First-principles data

Formula  System  Method  Work function φ [eV]
TiSe2  two-dimensional (2D) nanosheet, same cell size and shape as GeSe2  PBE+SOC  5.33
ReSSe  two-dimensional (2D) nanosheet  PBE  4.44